r2SCAN predicts that tantalum vanadium phosphide (Ta3VP4) in Pmm2 has an E_f of -1.0 eV atom⁻¹.